First-principles data

ωB97M-V/SMD//B3LYP-D4 gives the aqueous oxidation of the Ga-As bond of Ga(OH)2(H2O)-AsH2 (a cluster model of GaAs) by H2O2 (no further explicit waters, etchant at 1 mol/L, multistep oxidation) (remark: this method missed its lab check; probably too high, as this functional overestimates saddles with a long O-O bond; includes the metal's uptake of water; the metal may hold too few waters) a Gibbs energy of the second transition state relative to the separated reactants (Ga-O forms, As-O forms, Ga-As breaks, O-O breaks and 2 H transfers, 25 °C) of 125.6 kJ/mol.
r²SCAN-D4/SMD//B3LYP-D4 predicts that aqueous Si-O scission with the H$_{3}$PO$_{4}$/H$_{3}$O⁺ pair as the etchant (Si(OSiH$_{3}$)$_{3}$-OH cluster for SiO$_{2}$) (associative reaction path, 1 M etchant as a preformed complex, 3 added explicit waters) (remark: this method missed its lab check; in ωB97M-V/SMD it lies below a neighboring minimum, so is no barrier from that side) has a Gibbs energy of the second transition state relative to the separated reactants (Si-O breaks, 25 °C) of 53.2 kJ/mol.
r²SCAN-D4/SMD//B3LYP-D4 predicts that aqueous-phase Si–O bond scission in the SiO$_{2}$ cluster model Si(OSiH$_{3}$)(OH)$_{2}$-OSiH$_{3}$ by CH3COOH (3 extra explicit H2O, [etchant] = 1 M, associative pathway) (remark: this method missed its lab check; in ωB97M-V/SMD it lies below a neighboring minimum, so is no barrier from that side) has a Gibbs energy of the second transition state relative to the separated reactants (H transfer, 25 °C) of 63.3 kJ/mol.
LC-ωPBE-D3(BJ)/SMD//B3LYP-D4 gives aqueous-phase scission of the silicon–nitrogen bond in Si(CH$_{3}$)$_{2}$(NH$_{2}$)-NHSiH$_{3}$ (a molecular model for SiCN) by the HF$_{2}$⁻ ion (3 extra explicit H2O, [etchant] = 1 M, associative pathway) (remark: this method missed its lab check; in ωB97M-V/SMD it lies below a neighboring minimum, so is no barrier from that side) a Gibbs energy of the second transition state relative to the separated reactants (2 H transfers, 25 °C) of 62.1 kJ/mol and a Gibbs energy of the third transition state relative to the separated reactants (Si-N breaks and H transfer, 25 °C) of 59.4 kJ/mol.
r²SCAN-D4/SMD//B3LYP-D4 predicts that the aqueous cleavage of the Si-O bond of SiF2-O in the ring SiF2O(SiH2O)4 (a cluster model of SiO2) by HF with H3O⁺ (associative reaction path, 1 M etchant as a preformed complex, 3 added explicit waters) (remark: this method missed its lab check; in ωB97M-V/SMD it lies below a neighboring minimum, so is no barrier from that side) has a Gibbs energy of the second transition state relative to the separated reactants (H transfer, 25 °C) of 37.0 kJ/mol and a Gibbs energy of the third transition state relative to the separated reactants (Si-O breaks, 25 °C) of 49.5 kJ/mol.
PBE0-D3(BJ)/SMD//B3LYP-D4 predicts that aqueous-phase scission of the germanium–silicon bond in Ge(GeH$_{3}$)(SiH$_{3}$)(OH)-SiH$_{3}$ (a molecular model for SiGe) by the OH⁻ ion (3 extra explicit H2O, [etchant] = 1 M, associative pathway) (remark: this method missed its lab check; no saddle was found, so a constrained structure stands in for it) has a Gibbs energy of the second transition state relative to the separated reactants (Ge-Si breaks, 25 °C) of 84.3 kJ/mol.
PBE0-D3(BJ)/SMD//B3LYP-D4 predicts that the aqueous oxidation of the Ga-Sb bond of GaCl2(H2O)-SbH2 (a cluster model of GaSb) by Br2 (3 further explicit waters, etchant at 1 mol/L, multistep oxidation) (remark: this method missed its lab check; no saddle was found, so a constrained structure stands in for it; includes the metal's uptake of water; the metal may hold too few waters) has a Gibbs energy of the second transition state relative to the separated reactants (Sb-Br forms, 25 °C) of -154.2 kJ/mol.
PBE0-D3(BJ)/SMD//B3LYP-D4 gives the aqueous cleavage of the Ge-Ge bond of GeH(GeH3)(SiH3)-GeH3 (a cluster model of SiGe) by water (3 further explicit waters, in pure water, direct path with no adduct) (remark: this method missed its lab check; in ωB97M-V/SMD it lies below a neighboring minimum, so is no barrier from that side) a Gibbs energy of the second transition state relative to the separated reactants (Ge-O breaks and H transfer, 25 °C) of 163.6 kJ/mol.